Calculated properties

hexagonal WMoCo6 [#187], [11-20] axis strained uniaxially by +1% by DFT-PBE → volume 11.6 Å3/atom
rhombohedral TmPrFe4Co13 [#160] by DFT-PBE → volume 13.0 Å3/atom